Computed values

crystal & space group & system & method & remark & N(E) within ~0.4 eV of EF [states/eV per atom] \\
\hline
YSc2S3 & P-3m1, No. 164 & neutral interstitial H atom, calculated in a cell of 24 atoms & HISS & - & 0.383 \\
NbW5Mo2 & I4/mmm, No. 139 & Ti atom occupying a Nb lattice site, 1 in every 4 substituted & r2SCAN+rVV10 & - & 0.412 \\
PtAl5 & I4/mcm, No. 140 & Co atom occupying a Pt lattice site, 1 in every 4 substituted & hybrid DFT (HSE06) & doubtful & 0.199 \\
CaCoGa4 & Cmcm, No. 63 & Ge atom occupying a Ga lattice site (4-fold site), Ge doping level: 3.12% & hybrid DFT (HSE06) & - & 0.368 \\